Computed values

With LDA, we obtain for beta-gallium selenide [P6₃/mmc, No. 194] a single-crystal elastic constant C33 of 43.28 GPa, a single-crystal elastic constant C44 of 11.44 GPa and a Poisson's ratio (Hill) of 0.254.

With PBEsol, we obtain for orthorhombic Al₃PN₂ [Cmc2₁, No. 36] a S-wave velocity of the polycrystalline material of 5.153 km/s and a Debye temperature from elastic constants of 726.8 K.